interstitially incorporated C close to where the SiO2 film meets the 4H-SiC(1-100) substrate, 6.2 Å into the 4H-SiC from interface 2, bonded to 1 C + 2 Si at charge +2, bonded to 4 Si at charge -2
functional: r²SCAN
remark: one site in one model; the same calculation in HSE06 missed its lab check
effective correlation energy U (charge +1): 0.67 eV

Ga vacancy near the SiO2/Al0.25Ga0.75N interface, polar faces, 3.9 Å into the Al0.25Ga0.75N from interface 2, the N face, (000-1), of Al0.25Ga0.75N against SiO2, at a site bonded to 4 N
functional: HSE
remark: one site in one model; the defect moves or rebonds away from this site; a broken-symmetry spin state; this method missed its lab check
effective correlation energy U (charge +1): -1.07 eV

a Ga vacancy near the interface of pseudomorphic Al0.5Ga0.5N on GaN(0001), 1.0 Å into the GaN from interface 1, the Ga face, (0001), of GaN against Al0.5Ga0.5N, at a site bonded to 4 N
functional: TASK
remark: one site in one model; the defect moves or rebonds away from this site; a broken-symmetry spin state; the same calculation in HSE06 missed its lab check
effective correlation energy U (charge +1): 0.39 eV

an O vacancy near the interface of HfO2/SiO2 on Si(110), 1.9 Å into the amorphous SiO2 from interface 1, the upper (110) face of Si against SiO2, at a site bonded to 2 Si
functional: TASK
remark: one site in one model; a nearby site is lower; a lower state of another sort isn't counted; the defect moves or rebonds away from this site; not converged with the cell's size; the same calculation in HSE06 missed its lab check
effective correlation energy U (charge +1): -1.35 eV